Nb3WMo2Co7 (R3m, #160), Ag_Mo defect (8-fold site), 1 in every 8 substituted by PBEsol → lattice constant a 4.746 Å, lattice constant c 25.51 Å, mean distance from the doped site to its 8 nearest neighbours 2.659 Å, change in volume per atom 0.268 %
magnesium orthosilicate (Mg2SiO4) (Fd-3m, #227), Pt_Si defect, 1 in every 8 substituted by r2SCAN → lattice constant a 8.131 Å, mean distance from the doped site to its 4 nearest neighbours 1.972 Å, change in volume per atom 2.612 %
L10 CoPt (P4/mmm), Ag substituting for Co, 1 in 16 by PBEsol → lattice constant a 2.667 Å, lattice constant c 3.697 Å, mean distance from the doped site to its 12 nearest neighbours 2.715 Å, change in volume per atom 1.477 %
Mn3Fe3PtNi (P4mm, #99) by r2SCAN → lattice constant a 3.793 Å, lattice constant c 7.433 Å, density 9.103 g/cm³, mean distance to the nearest neighbour 2.615 Å, mean distance from Ni to its 12 nearest neighbours 2.651 Å